Formula & System & Functional & Remark & Solute-induced increase in specific grain boundary resistance [fΩ m²] & Specific resistance [fΩ m²] & Average electron reflection coefficient [%] & Landauer conductance divided by cross-sectional area [×10¹⁵ S/m²] \\
\hline
Cu at the Σ5 symmetric tilt GB in bcc Mo with boundary plane (310) and tilt axis [001] & substituting for Mo, 1.27 solute atoms per nm² & PBEsol + Landauer transport & the same calculation in r2SCAN missed its lab check on pure metals' clean boundaries; may not be converged & 0.128 & 0.766 & 49.2 & 0.6425 \\
Al at the Σ11 (113)[1-10] symmetric tilt grain boundary in fcc Cu & substituting for Cu, 3.14 solute atoms per nm² & PBEsol + Landauer transport & the same calculation in r2SCAN missed its lab check on pure metals' clean boundaries; may not be converged & 0.0538 & 0.119 & 11.9 & 1.001 \\
Al solute at the (11-22)[1-100] STGB in hcp Ru & substituting for Ru, 1.06 solute atoms per nm² & PBEsol + Landauer transport & the same calculation in r2SCAN missed its lab check on pure metals' clean boundaries; may not be converged & 0.094 & 0.487 & 44.9 & 0.9213 \\